Calculated properties

crystal, space group, case, theory, remark, result
4H-silicon carbide, -, "complex formed by a native carbon interstitial and a native carbon interstitial, lowest-energy structure taken separately for each charge", r2SCAN, not checked against measurements, donor level (+/0) above Ev 0.46 eV; pressure coefficient of the (+1/0) transition level relative to the valence band maximum 8 meV/GPa; d[EC − ε(+1/0)]/dP -5 meV/GPa
o-hafnium oxide, Pca2₁, cobalt incorporated on the hafnium sublattice, r²SCAN with HSE06 band edges, less sure for a partly filled d or f shell; the host's gap may be too narrow; this method missed its lab check, double acceptor level (-/2-) above Ev 2.28 eV; double acceptor level (-/2-) below Ec 3.81 eV; triple acceptor level (2-/3-) above Ev 5.10 eV; triple acceptor level (2-/3-) below Ec 0.99 eV
HfZrO4, P-1, "P on O's site, an ordered alloy, on the 2i site with 1 Hf + 2 Zr + 1 O neighbours at a mean 2.20 Å", DD-RSH-CAM, the carriers may be the host's own; a charge may not be stable; this method missed its lab check, transition level (-/3-) above Ev 6.21 eV; transition level (-/3-) below Ec 0.32 eV